Calculated properties

| Crystal | Case | Theory | Remark | Lower principal strain of the electrode to fit the film (positive if tensile) [%] | Higher principal strain of the electrode to fit the film (positive if tensile) [%] |
|---|---|---|---|---|---|
| MFM capacitor at 0 V (ferroelectric: Pca21 HfO2 (111), both electrodes: Cr (111)) | film thickness 6 cation planes, BCC Cr electrodes strained to the film, sharp interfaces, single domain, cubic fluorite reference for P | r2SCAN+rVV10 | not checked against measurements | 2.8 | 5.6 |
| wurtzite Al0.86B0.14N(0001) film sandwiched between two W(111) electrodes under short-circuit boundary conditions | 8-cation-plane alloy film, zigzag-chain minority-cation order, W (bcc) strained to match, abrupt contacts, single-domain state | r2SCAN+rVV10 | not checked against measurements | 3.7 | 4.0 |
| MFM capacitor at 0 V (ferroelectric: Pca21 ZrO2 (111), both electrodes: Pd (111)) | single-domain slab with 6 cation planes, fcc palladium strained to fit it, atomically abrupt interfaces, polarization measured from the cubic fluorite structure | r2SCAN+rVV10 | not checked against measurements | -1.7 | 0.9 |
| wurtzite Al0.67Sc0.33N(0001) film sandwiched between two Ni(111) electrodes under short-circuit boundary conditions | 8 cation layers thick, ordered alloy with minority cations in zigzag chains, fcc Ni strained to match the film, abrupt interfaces, single domain | r2SCAN+rVV10 | not checked against measurements | -0.5 | 0.0 |